First-principles data

BaTa3O6 [Cm], neutral Ta self-interstitial (Ta_i), supercell size: 30 atoms
functional: DFT-r2SCAN
DOS within ~0.4 eV of EF: 0.271 states/eV per atom

Ti2WMoSi4 [Pmm2]
functional: DFT-r2SCAN
DOS within ~0.4 eV of EF: 0.405 states/eV per atom

TaWN2 [Pmc2_1], C atom occupying a N lattice site (C_N) (next to 4 Ta and 2 W), C doping level: 12.5%
functional: DFT-PBE
DOS within ~0.4 eV of EF: 0.333 states/eV per atom

ZrPtSi2 [Pmn2_1], Ir atom occupying a Pt lattice site (Ir_Pt), site fraction 1/8
functional: DFT-PBE
DOS within ~0.4 eV of EF: 0.340 states/eV per atom

TiTaAl2 [Pmmm]
functional: DFT-r2SCAN
DOS within ~0.4 eV of EF: 0.576 states/eV per atom

TaMoSe4 [P-6m2], W atom occupying a Mo lattice site (W_Mo), site fraction 1/4
functional: rev-vdW-DF2
DOS within ~0.4 eV of EF: 0.371 states/eV per atom

Li3Ag3Sn2 [Pmmm], Zn atom occupying an Ag lattice site (Zn_Ag) (site 1 of 3), Zn doping level: 16.7%
functional: PW91
DOS within ~0.4 eV of EF: 0.311 states/eV per atom

RuCoPd2Si8 [P2/m]
functional: DFT (LDA)
DOS within ~0.4 eV of EF: 0.266 states/eV per atom

WGeSi [I4mm], Sn atom occupying a Ge lattice site (Sn_Ge), site fraction 1/9
functional: AM05
DOS within ~0.4 eV of EF: 0.210 states/eV per atom

Li2CdPd [Fm-3m]
functional: DFT-PBE
DOS within ~0.4 eV of EF: 0.277 states/eV per atom

KMo2AgC2 [P-6m2], Cu atom occupying an Ag lattice site (Cu_Ag), site fraction 1/4
functional: RPBE
DOS within ~0.4 eV of EF: 0.666 states/eV per atom

AgCuIn4 [Cmme]
functional: optB88-vdW
DOS within ~0.4 eV of EF: 0.353 states/eV per atom